DFT results

crystal; symmetry; case; theory; remark; result
Ba4SrO5; I4/m, #87; -; MACE-MPA-0 (machine-learned potential); -; formation enthalpy -2.6 eV/atom
Nb2MoReSe8; P3m1, #156; -; MS0; doubtful: it includes the strain energy of another functional's geometry; formation enthalpy -0.6 eV/atom
LaMn2SiN; Cmcm; -1.5% uniaxial strain along [100]; r²SCAN; -; net magnetic moment μ 0.0 μB/atom
SnZrSe2Te2; Cm, #8; -; rev-vdW-DF2; -; mean density of states in a window of roughly ±0.2 eV centred on E_F 0.305 states/eV per atom
Mo3Pt4Co; Cmm2, #35; -; r²SCAN+rVV10; -; mean density of states in a window of roughly ±0.2 eV centred on E_F 0.814 states/eV per atom
NbW2Co4; I4mm, #107; -; LDA+SOC; -; "mean density of states in a window of roughly ±0.2 eV centred on E_F 1.517 states/eV per atom; max. atomic spin moment m_s 1.381 Bohr magnetons; max. abs. orbital moment on a single atom 0.101 Bohr magnetons"
BaAu2HfSe4; I222; -; PBEsol; -; "isotropic aggregate V_S 0.968 km s⁻¹; elastic Debye temperature θ_D 108.2 K"
HfH2Se2; C2/m; -; r²SCAN; doubtful; direction-averaged hole mass m_h (harmonic mean) 0.295 m_0
Mo4Co2NiPt; Pmm2, #25; -; SevenNet-0 (machine-learned potential); -; cell volume per atom 14 Å^3/atom
La6GeSb2; Amm2; -; HSE06; -; calculated energy gap 0.0 eV
SrZrN2; I-42d; at 3 GPa; PBEsol; -; effective mass of electrons 0.62 m_0
Ti2SnN; P6_3/mmc, #194; (0001) plane strained biaxially by -1%; PET-MAD-S 1.6 (machine-learned potential); -; "strain energy 1.917 meV atom⁻¹; ⟨σ_∥⟩ (tension positive) -2.193 GPa"
Ga2Si2O7; C2/m, #12; -3.6% strain along [001], no Poisson relaxation; PET-OMat-S (machine-learned potential); -; "strain energy 13.37 meV atom⁻¹; σ_uniaxial (tensile > 0) -11.28 GPa"
FrAgSnCl2F4; C2; +0.8% biaxial strain in the (001) plane; HSE06; doubtful; direction-averaged hole mass m_h (harmonic mean) 5.698 m_0
W2MoCo3; Pmm2, #25; (010) plane strained biaxially by -2.4%; r²SCAN; -; "mean density of states in a window of roughly ±0.2 eV centred on E_F 1.065 states/eV per atom; strain energy 11.93 meV atom⁻¹; ⟨σ_∥⟩ (tension positive) -6.495 GPa"
ZrPd2Co; P4/mmm, #123; -; PBEsol; -; lowest q = 0 optical phonon frequency ν_opt (minus sign if imaginary) 133.3 1/cm
SrMgAg5; I-4m2, #119; biaxially strained by +1% in the (001) plane, cell otherwise fixed; HSE06; -; "mean density of states in a window of roughly ±0.2 eV centred on E_F 0.353 states/eV per atom; strain energy 1.616 meV atom⁻¹; ⟨σ_∥⟩ (tension positive) 1.249 GPa"
RuRhP; F-43m; -; PET-OMat-S (machine-learned potential); -; bulk modulus B 240 GPa
Fe7Si2O12; C2/c, #15; -; vdW-DF-cx; -; "mean density of states in a window of roughly ±0.4 eV centred on E_F 0.711 states/eV per atom; near-E_F spin polarization -35.26 %; max. atomic spin moment m_s 3.561 Bohr magnetons"
IrIn2; Fm-3m, #225; -; BLYP; -; cell volume per atom 23 Å^3/atom
In6GaP2Sb5; R3m, #160; -; vdW-DF2; doubtful: it includes the strain energy of another functional's geometry; formation enthalpy 0.0 eV/atom
PtC2O4; P2_1/c, #14; -; r²SCAN; -; calculated E_g (direct) 1.730 eV
C12H36Br2P4Tc; I-42m; at 2 GPa; PBEsol; -; net magnetic moment μ 0.0 μB/atom
AgSn; P4mm, #99; -; PBEsol; -; calculated energy gap 0.0 eV